{"compound": "outward diffusion of C at the Ta(110) surface", "system": "1.6 C atoms/nm², from its most stable site up to 2.15 Å deep to that on the surface", "method": "BEEF-vdW + harmonic transition-state theory on rescaled rev-vdW-DF2 geometries and vibrations", "decimal logarithm of the rate constant k in reciprocal seconds at 200 °C": 0.3, "decimal logarithm of the rate constant k in reciprocal seconds at 300 °C": 2.6, "decimal logarithm of the rate constant k in reciprocal seconds at 400 °C": 4.2}